## CuAu-type NiPt, silicon-on-platinum substitution (SiPt), 1 in 16
DFT (PBEsol) results
density of states within about 0.4 eV of the Fermi energy: 1.488 states/eV per atom
DOS spin polarization near EF: -28.20 %
total spin moment ms of the cell: 12.72 μB
largest local spin magnetic moment μ_spin: 0.612 μB

## Ti2MnTe6 (P-3m1, no. 164), neutral titanium on the manganese site (TiMn), 36-atom cell
r2SCAN+rVV10 results
density of states within about 0.4 eV of the Fermi energy: 0.452 states/eV per atom
DOS spin polarization near EF: 25.36 %
total spin moment ms of the cell: 9.549 μB
largest local spin magnetic moment μ_spin: 3.575 μB

## La2Pt3Al4Sn (P-4m2)
DFT (PBEsol) results
density of states within about 0.4 eV of the Fermi energy: 0.590 states/eV per atom

## Mo2CrPtN (P4/mmm), neutral Mo-on-Pt antisite, 30-atom cell
SOGGA11 results
density of states within about 0.4 eV of the Fermi energy: 0.915 states/eV per atom
DOS spin polarization near EF: 2.31 %
total spin moment ms of the cell: 5.782 μB
largest local spin magnetic moment μ_spin: 1.731 μB